| Compound | Case | Theory | Remark | ΔBE(B 1s) vs. defect-free bulk [eV] | Initial-state component of the boron 1s XPS chemical shift, referenced to the defect-free host [eV] | ΔEB(B 1s) due to final-state effects (vs. the pristine host) [eV] |
|---|---|---|---|---|---|---|
| hexagonal boron nitride | hydrogen–nitrogen complex (H_i–N_B), at the measured lattice, charge +1, atom: B with 3 N at 1.43 to 1.47 Å, 2.5 Å from the defect | r2SCAN ΔSCF | such values missed their lab check, which had only other elements | 1.35 | 1.36 | -0.01 |